Calculated properties

Ca4AgAu3 (I4/mmm) was studied in r2SCAN meta-GGA, where its volume-normalized absorption cross section of a small nanosphere in water (400–700 nm) equals 42 μm²/μm³ and its volume-normalized absorption cross section of a small nanosphere in water (700–1350 nm) equals 7.3 μm²/μm³. O4Pb2Pt (Pbam) was studied in r2SCAN meta-GGA, where its energy offset between the first and second valence bands equals 0.00 eV.